Calculated properties

- La2 Ru1 Zn1 (P2_1/m): r²SCAN average Bader volume per La atom 25.2 Å³, average Bader volume per Ru atom 27.3 Å³, average Bader volume per Zn atom 23.8 Å³
- Ag2Ga (Cmc21): r²SCAN average Bader volume per Ag atom 17.8 Å³, average Bader volume per Ga atom 15.2 Å³
- Ca2 Ga1 In1 S5 (Cmc2_1): r²SCAN average Bader volume per Ca atom 13.9 Å³, average Bader volume per In atom 15.2 Å³, average Bader volume per Ga atom 11.8 Å³, average Bader volume per S atom 28.0 Å³
- Ir1 La6 O12 (R-3): r²SCAN average Bader volume per La atom 19.0 Å³, average Bader volume per Ir atom 11.2 Å³, average Bader volume per O atom 15.0 Å³